We ran DFT (r2SCAN) on LuV(BO$_3$)$_2$ (R$\bar{3}$) (temperature: 300) and found that its 4-phonon to total scattering rate ratio for heat-carrying modes (phonon BTE, r2SCAN, 300 K) is 3.8 % and its Λ$_{50}$ at room temperature (phonon BTE, r2SCAN) is 67.8 nm.
When AgTiO(AsO4) (Pna21) (temperature: 300) is calculated with r²SCAN+rVV10, the 4-phonon to total scattering rate ratio for heat-carrying modes (phonon BTE, r2SCAN, 300 K) is 19.1 % and the Λ$_{50}$ at room temperature (phonon BTE, r2SCAN) is 0.8 nm.
We ran DFT (r2SCAN) on CeTa$_3$S$_6$ (R32) (temperature: 300) and found that its 4-phonon to total scattering rate ratio for heat-carrying modes (phonon BTE, r2SCAN, 300 K) is 6.1 % and its Λ$_{50}$ at room temperature (phonon BTE, r2SCAN) is 111.6 nm.
We ran DFT (r2SCAN) on Zn$_2$Mn$_2$GeO$_8$ (C2/m) (temperature: 300) and found that its 4-phonon to total scattering rate ratio for heat-carrying modes (phonon BTE, r2SCAN, 300 K) is 6.4 % and its Λ$_{50}$ at room temperature (phonon BTE, r2SCAN) is 84.0 nm.